r2SCAN meta-GGA gives Sr₆CN₂Te [P4/mmm] an average volume per atom of 26 Å³/atom.
HSEsol predicts that Ge2V2Te5 [P-3m1] (P-3m1 order with 43% unlike pairs) has a magnetic moment per atom of 0.5 μB per atom.
DFT-LDA gives ordered WSnS₂.₅Te₁.₅ [P3m1] (ε_biax = +1% in the (0001) plane) a mean density of states in a window of roughly ±0.4 eV centred on EF of 0.248 states/eV per atom.
DFT-LDA predicts that Cd₃Sn₂Se₂Te₃ [I4mm] (pressurized to 2 GPa) has an average volume per atom of 25 Å³/atom.